[r2SCAN meta-GGA] Al6Zn2Ni in P-62m, (10-10) slab, 11.9 Å thick film: surface energy σ = 0.95 J/m2